{"formula": "tetragonal Zr2N2O", "sg": "I4/mmm", "xc": "SevenNet-0+D3(BJ) (machine-learned potential)", "remark": "without LO-TO splitting", "highest zone-center phonon frequency [cm-1]": 683}
{"formula": "TiAuGa2", "sg": "P4/mmm", "xc": "HSE06 hybrid DFT", "volume [Å³/atom]": 15.9}